Calculated properties

Crystal	Space group	Functional	Result
Bi2O2S	I4/mmm	DFT (LDA)	D_calc 9.46 g/cc
Cr2PbO4	Fd-3m	r2SCAN+U	maximum magnetic moment on an individual atom 2.53 μ_B; μ_0M_s 0.79 T; energy of the lowest non-ferromagnetic order relative to the ferromagnetic state 8 meV per magnetic atom